Computed values

formula & space group & case & theory & remark & energy of formation [eV per atom] \\
\hline
TaS5 & P21/m & nanosheet, number of layers: 1 & mBEEF & doubtful: it includes the strain energy of another functional's geometry & -0.39 \\
PbCdZn2Se4 & I-4 & - & MACE-MPA-0+D3(BJ) (machine-learned potential) & - & -0.52 \\